First-principles data

AlInN2 (space group C2/m) | GGA-PBE | V/N 11.0 Å3/atom
Hf3Ge2SiN8 (space group Pm) | r²SCAN | average nearest-neighbor distance at the 4-coordinate Hf site 2.030 Å
Sn4Ge7Si (space group P3m1), +0.8% biaxial strain in the (0001) plane | DFT-LDA | calculated band gap E_g 0.00 eV
VTaO4 (vanadium tantalum oxide) (space group P-4m2) | PBE+U (remark: doubtful) | electron effective mass 0.73 m_0